gaseous CuCl(C2Me2), C2Me2: 2-butyne
functional: PBE0-D3(BJ)
Cu-Cl distance (centre to ligand): 2.073 Å
Cu-C distance (centre to ligand): 1.987 Å
intrinsic atomic orbital charge on the central Cu: 0.71 e
Bader charge on the central Cu: 0.56 e

gaseous CuCl(thf), thf: tetrahydrofuran
functional: PBE0-D3(BJ)
Cu-Cl distance (centre to ligand): 2.053 Å
Cu-O distance (centre to ligand): 1.907 Å
intrinsic atomic orbital charge on the central Cu: 0.54 e
Bader charge on the central Cu: 0.55 e

the transition state of the gas-phase silylation CuCl + Si2H6 → Cu(SiH3) + SiH3Cl, singlet path
functional: ωB97X-D3(BJ)
Cu-Cl distance (breaking bond): 2.15 Å
Cu-Cl Mayer bond order (breaking bond): 0.71
Si-Si distance (breaking bond): 3.21 Å
Si-Si Mayer bond order (breaking bond): 0.16
Cu-Si distance (forming bond): 2.27 Å
Cu-Si Mayer bond order (forming bond): 0.85

gaseous CuCl(CO)
functional: PBE0-D3(BJ)
Cu-Cl distance (centre to ligand): 2.055 Å
Cu-C distance (centre to ligand): 1.782 Å
intrinsic atomic orbital charge on the central Cu: 0.68 e
Bader charge on the central Cu: 0.63 e

gas-phase CuCl + AlI3 ligand-exchange product complex before dissociation into CuI and AlClI2, in the singlet electronic state
functional: ωB97X-D3(BJ)
Cu-Cl distance (bond that the reaction breaks): 4.12 Å
Cu-Cl Mayer bond order (bond that the reaction breaks): 0.00
Al-I distance (bond that the reaction breaks): 2.64 Å
Al-I Mayer bond order (bond that the reaction breaks): 0.67
Cu-I distance (bond that the reaction forms): 2.45 Å
Cu-I Mayer bond order (bond that the reaction forms): 0.76

the reactant complex of the gas-phase ligand exchange CuCl + SiH2Cl2 → CuH + SiHCl3, singlet
functional: ωB97X-D3(BJ)
Cu-Cl distance (bond that the reaction breaks): 2.08 Å
Cu-Cl Mayer bond order (bond that the reaction breaks): 0.96
Si-H distance (bond that the reaction breaks): 1.47 Å
Si-H Mayer bond order (bond that the reaction breaks): 0.95
Cu-H distance (bond that the reaction forms): 3.01 Å
Cu-H Mayer bond order (bond that the reaction forms): 0.00